DFT results

Formula, Symmetry, System, Functional, Remark, Result
isolated TiO₂(110) slab of 18 cation layers cleaved from bulk anatase (I41/amd), -, bare surfaces, HSE06 on r²SCAN+rVV10 geometries, not checked against measurements; the k-mesh can miss a band edge, average ionization potential of the two surfaces 7.99 eV; Eea averaged over the two sides 4.24 eV; theoretical E_gap (counting any surface states) 3.74 eV
"hydroxylated ZrO₂(1̄11) in the monoclinic phase, with 4.5 bridging OH/nm²", -, "reaction butanal → C4H8O* (in which its C bonds to the surface's O), simulation cell cross-section 1.33 nm²", r²SCAN+rVV10, not checked against measurements, "reaction energy to the adsorbed products, relative to the separated reactants -1.44 eV"
gas-phase dissociative ionization e⁻ + In(hmds) → In + hmds⁺ (rearranged) + 2 e⁻, -, hmds: bis(trimethylsilyl)amido, r²SCAN-D4//ωB97X-D3(BJ), not checked against measurements, thermodynamic threshold (T = 0 K) 9.13 eV
Al-Sc compound Al₃Sc, Pm3̄m, "freestanding (111) thin film (t = 0.71 nm), 3 layers of atoms, upper face decorated with ordered oxygen adatoms at an areal density of 3.5 nm⁻²", RPBE on rescaled r²SCAN geometries, not checked against measurements, "adsorption energy per O atom relative to ½ O₂ (negative = bound, no ZPE) -4.26 eV"